Calculated properties

Zr2Nb, (100) film, about 8 Å thick, with Mo for the outermost Nb / HSE / WF 3.3 eV
Cu₂SiSSe₂ (#36) / HSE / computed widest gap in the density of states around EF 1.918 eV / computed gap between the highest occupied and lowest unoccupied levels 1.918 eV
Ba₄ZnO(100) surface (#63), 10.2 Å film / MS-PBEl / electronic density of states near the Fermi level (within about 0.2 eV) 0.904 states/eV per atom
Cs₂RbInI₄ (#10), magnesium substitutional on indium, 1 in 4 / GGA-PBEsol / computed widest gap in the density of states around EF 2.617 eV / computed gap between the highest occupied and lowest unoccupied levels 0.000 eV
BaScSi (P4/nmm) / HSEsol / computed energy band gap 0.0 eV
L10 FeNi(110) surface (#123), 8.7 Å film / GGA-PBEsol / net spin moment 1.7 Bohr magnetons per atom
Ti₂WMoTe₈ (#187) / MS-PBEl / electronic density of states near the Fermi level (within about 0.4 eV) 0.332 states/eV per atom
Ca₆SeTe₅ (#12) / GGA-PBEsol / volume per atom 30 Å³ per atom
InGaAs₂ (#26) / r2SCAN+D3(BJ) / computed energy band gap 0.4 eV [observed: Ga0.5In0.5As (alloy, F-43m): band gap 0.72 eV (polycrystal, 300 K, direct, n = 5e16 to 2.5e18 cm-3, photoconductivity)]
Ba₃Ir₄Ge₁₆ (#69), neutral germanium-site vacancy (site 1 of 4), 46-atom cell / rev-vdW-DF2 / electronic density of states near the Fermi level (within about 0.4 eV) 0.398 states/eV per atom
CsMnBiCl6 (P312) / r²SCAN / maximum local spin moment 4.511 Bohr magnetons
Sc₈Bi₃AsTe₄ (#166), phosphorus substitutional on tellurium (site 1 of 2), 1 in 8 / GGA-PBEsol / electronic density of states near the Fermi level (within about 0.4 eV) 0.496 states/eV per atom
Hf₆CN₅(010) surface (#65), 20.4 Å film / r²SCAN / average nearest-neighbor distance 2.231 Å / slab thickness between the outermost nuclei 18.33 Å / minimum distance between any two atoms 2.113 Å
Pd₃Au₁₃ (#38) / GGA-PBEsol / electronic density of states near the Fermi level (within about 0.4 eV) 0.308 states/eV per atom
rock-salt NaCl(001) surface, 5.6 Å film / PBEsol+D3(BJ) / ionization potential 6.9 eV [observed: NaCl (Fm-3m): ionisation energy 9 eV]
TiPd₅Sb (#123), lead substitutional on antimony, 1 in 4 / r²SCAN / a-axis lattice constant 3.950 Å / lattice constant c 7.552 Å / mean dopant–neighbour distance over the 8 closest atoms 2.754 Å / lattice volume change on a per-atom basis 0.674 %
AgGaBr2I2 (P1), neutral He interstitial, 30-atom cell, from the pure elements / HSE (remark: doubtful: it includes the strain energy of another functional's geometry) / energy of formation 0.2 eV
Cs2AuMnBr6 (I4/mmm), (100) surface, 7.7 Å film / r²SCAN / maximum local spin moment 3.936 Bohr magnetons
BiFeAl2O6 (R3), neutral Al vacancy (site 2 of 2), 40-atom cell / PBEsol+DMFT (remark: not the ground state) / max. long-lived d moment (PM state) 4.706 Bohr magnetons / maximum short-time (τ = 0) d-shell moment 4.733 Bohr magnetons
Ru₂NiB₂ (#127), neutral boron-site vacancy, 40-atom cell, from the pure elements / r2SCAN+SOC / energy of formation 0.6 eV
Hf₆Zr₂N (#225), lead substitutional on hafnium, 1 in 24 / vdW-DF3-opt1 / electronic density of states near the Fermi level (within about 0.4 eV) 1.087 states/eV per atom
InGa₃Al₂N₆(101̄0) surface (#157), 14.5 Å film / r²SCAN / E_surf 2.2 J m-2
Pt₄S₂Se₅Te (#156), neutral selenium-site vacancy (site 2 of 5), 36-atom cell / rVV10 / electronic density of states near the Fermi level (within about 0.4 eV) 0.354 states/eV per atom
In₃Ga₂Al₃As₈ (#16), cadmium substitutional on indium (site 2 of 3), 1 in 6 / r2SCAN+D3(BJ) (remark: doubtful) / total magnetization of the cell 0.269 Bohr magnetons / maximum local spin moment 0.036 Bohr magnetons